First-principles data

NbPt<sub>2</sub> [Immm, no. 71], (010) surface, 6.0 Å thick layer | DFT-PBEsol | N(E) within ~0.2 eV of E<sub>F</sub>: 1.174 states/eV per atom
Fe<sub>2</sub>PBr [P4mm, no. 99] | PBE+rVV10L | N(E) within ~0.2 eV of E<sub>F</sub>: 0.632 states/eV per atom | mean Fermi velocity ⟨v<sub>F</sub>⟩: 2.540 10⁵ m/s | degree of spin polarisation around E<sub>F</sub>: -21.70 % | largest local spin magnetic moment μ<sub>spin</sub>: 2.177 Bohr magnetons
VNbN<sub>2</sub> [Cmc2<sub>1</sub>, no. 36], (110) surface, 7.9 Å thick layer | DFT-PBE | N(E) within ~0.2 eV of E<sub>F</sub>: 0.645 states/eV per atom
Ba2CaOsO6 [Fm-3m], (110) surface, 11.9 Å film | revPBE | N(E) within ~0.2 eV of E<sub>F</sub>: 0.299 states/eV per atom | degree of spin polarisation around E<sub>F</sub>: 88.76 % | largest local spin magnetic moment μ<sub>spin</sub>: 1.512 Bohr magnetons